formula & case & functional & remark & average Bader charge of Sn [e] & average Bader charge of Hf [e] & average Bader charge of O [e] \\
\hline
Sn-doped m-HfO$_{2}$ (P21/c), 37.5 cat% Sn & fully relaxed, single Hf$_{20}$Sn$_{12}$O$_{64}$ SQS & r2SCAN+rVV10 & the monoclinic phase is strongly distorted & 2.60 & 2.73 & -1.34 \\
tetragonal polymorph of HfO$_{2}$ (P42/nmc) with tin replacing 12.5% of the host cations & fully relaxed, single Hf$_{28}$Sn$_{4}$O$_{64}$ SQS & r2SCAN+rVV10 & the tetragonal cell is distorted, and is tetragonal only on average & 2.59 & 2.74 & -1.36 \\